step in which adsorbed Al(C2H5)2 and adsorbed TaBr5 react to give adsorbed Al(C2H5)2Br and adsorbed TaBr4 on Al-terminated Al3Ta(110); r2SCAN+rVV10//rev-vdW-DF2 (remark: the same calculation in rev-vdW-DF2 missed its lab check; a lower minimum lies just before the saddle); activation barrier from the separately adsorbed reactants: 0.01 eV
fluorinated bixbyite In2O3(111), with 3.4 bridging F per nm², after replacing 3.4 O per nm² by 2 F each, 1.78 nm² cell; r2SCAN+rVV10 (remark: a rebuilt layer, which a real surface needn't reach; from a provisional projection); mean ICOHP of the intact back bonds to F, O before the modification (surface In bonded to 2 F of the added atoms): -3.42 eV; mean ICOHP of the intact back bonds to F, O after the modification (surface In bonded to 2 F of the added atoms): -3.49 eV
monolayer of MoS2, one impact of a neutral 25 eV H atom, incident along the normal, on a line that passes 1.44 Å from S at the top and 1.89 Å from S at the top, slab at 0 K, at the moment of the greatest force on the projectile; r2SCAN molecular dynamics (remark: one trajectory, not a mean); force on the projectile: 5.2 eV/Å; distance from the projectile to the nearest Mo atom: 1.45 Å; depth of the projectile (below the host's highest atom, negative above it): 1.48 Å; kinetic energy of the projectile: 24.45 eV
alpha-quartz SiO2, Sn replacing Si complexed with an O monovacancy (SnSi–VO), charge +1, spin 1/2, about C1 symmetry, nucleus: Si with 4 O at 1.60 to 1.62 Å, 3.31 Å from the atom with the most spin; r2SCAN on HSE06 geometries (remark: this charge is never the stable one; the isotropic part lacks core polarization); isotropic ²⁹Si hyperfine coupling a: -23.9 MHz; axial ²⁹Si hyperfine coupling b (A∥ = a + 2b): -2.07 MHz
clean Si(001)-(2×1) under −3.0% biaxial strain, reaction GeH4(g) → GeH3* + H* (dissociative adsorption) at the two atoms of one dimer (bare Si and bare Si), 2.22 nm² cell; rev-vdW-DF2//r2SCAN+rVV10 (remark: r2SCAN+rVV10 missed its lab check on barriers); activation barrier (from the adsorbed state): 0.42 eV; transition-state energy (relative to the separated reactants): 0.01 eV; reverse barrier: 2.13 eV
interstitial oxygen in amorphous InGaZnO4, at a site where it rests at charge 0 as a peroxide ion, with O bonded to Zn at 1.95 Å, Zn at 2.06 Å, and O bonded to Ga at 1.90 Å, In at 2.32 Å; DFT (r2SCAN) (remark: a learned potential made the glass; not checked against measurements, and a related check on crystals missed; a single hole may be bound too weakly; one site in one model); effective correlation energy U: -1.06 eV
Ir (Fm-3m, cubic), freestanding 0.67 nm (111) film, 3 atomic layers, with 7.8 N atoms/nm² adsorbed in an ordered layer on the top face; DFT (r2SCAN) (remark: the adsorbed layer is unstable against desorbing as molecules); relaxed interlayer spacing (layers 1 and 2 from the top): 2.269 Å; relaxed interlayer spacing (layers 2 and 3 from the top): 2.162 Å
N-terminated rock-salt TiN(111) / CsCl-type RuAl(110) junction, listed from the bottom up, matched at 10:6 surface cells, strained by up to 1.2%, each crystal's close-packed rows turned from the last one's by 19°; LAK + Landauer transport (remark: the same calculation in r2SCAN missed its lab check on sharp joins of pure metals; an idealized interface); specific resistance: 1.63 fΩ m²; mean electron reflection probability (incident from the lower TiN): 68.0 %; mean electron reflection probability (incident from the upper RuAl): 69.0 %; Landauer conductance per area: 0.4213 ×10¹⁵ S/m²
Ta substituting for Al at the Σ5 (210)[001] symmetric tilt grain boundary in L12 Al3Sc, 2.68 solute atoms per nm²; PBEsol + Landauer transport (remark: the same calculation in r2SCAN missed its lab check on pure metals' clean boundaries; may not be converged); specific resistance added to the clean boundary's: 1.17 fΩ m²; specific resistance: 2.65 fΩ m²; mean electron reflection probability: 60.6 %; Landauer conductance per area: 0.2282 ×10¹⁵ S/m²
amorphous In-Zn-O with In:Zn = 1:5, Zn atom (neighbours O at 2.01, 2.02, 2.04, 2.10 and 2.21 Å; nearest metal Zn at 2.89 Å; 2.58 Å from the defect) at interstitial H (charge 0; as H on metal; nearest metals Zn at 1.7 Å, Zn at 2.2 Å, Zn at 2.6 Å, In at 2.6 Å and Zn at 2.6 Å); DFT (r2SCAN) (remark: a learned potential made the glass; this form is never the stable one in HSE06); net s spin on the atom (in its PAW sphere): -0.002 electrons; net p spin on the atom (in its PAW sphere): -0.002 electrons; net d spin on the atom (in its PAW sphere): 0.000 electrons
amorphous Al2O3 film surface with an areal OH density of 7.2/nm², tetrakis(dimethylamido)molybdenum adsorbed on a full inhibitor layer of (dimethylamino)trimethylsilane (bound by SiMe3(NMe2) + H* → SiC3H9* + C2H7N; 2.7 per nm²), 1.11 nm² cell; rev-vdW-DF2//r2SCAN+rVV10 (remark: not checked against measurements; one patch of a glass that a learned potential made; the slab has a lower form); molecular adsorption energy (negative if bound): -0.60 eV
intermediate of the gas-phase protolysis Si(CH3)3(N(CH3)2) + HI → SiI(CH3)3 + HN(CH3)2, singlet, whose only reacting bonds are the old Si-N and the new H-N; r2SCAN-D4//ωB97X-D3(BJ) (remark: not checked against measurements); enthalpy at 298 K relative to the separated reactants: -75.7 kJ/mol
free pair of neutral sulfur and rhodium atoms, lowest electronic state found, positive if the Rh end is positive; scalar-relativistic r2SCAN; dipole moment (2 Å apart): 2.96 D
the aqueous cleavage of the Si-N bond of Si(NH2)2F-NHSiH3 (a cluster model of silicon nitride) by HO2⁻ (keeping its O-O bond), 3 further explicit waters, etchant at 1 mol/L, associative path; PBE0-D3(BJ)/SMD//B3LYP-D4 (remark: this method missed its lab check; the change with temperature is unreliable; probably overstates the barrier, as another protonated group would leave first; ωB97M-V's Si-N barriers are far below those from measured etch rates); log10 of the Eyring rate per bond in s⁻¹ (80 °C, 1 mol/L of etchant): 5.8
the reaction Rh(acac)(cod)* → Rh(cod)* + acac* on Rh(111) precovered with 1.3 acac per nm², 1.57 nm² cell, acac: acetylacetonate, cod: 1,5-cyclooctadiene; optB88-vdW//rev-vdW-DF2 (remark: the same calculation in rev-vdW-DF2 missed its lab check on clean surfaces' barriers; the clean surface's value is doubtful); energy of the transition state less that on the clean surface, both relative to the gas: 0.24 eV
clean RuAl(110), C atom (bonded to H and 2 C, and to Ru of the surface; one of 4 alike) of intact adsorbed aniline, coverage 1.00 per nm²; PBEsol ΔSCF on r2SCAN+rVV10 geometries (remark: its lab check passed, but had no case like this); core-level C 1s binding energy (from the Fermi level, calibrated to one measured line): 284.37 eV